{"compound": "AsBrClPSr4", "space_group": "No. 10", "method": "r2SCAN", "remark": "doubtful", "electron effective mass [m0]": 0.45}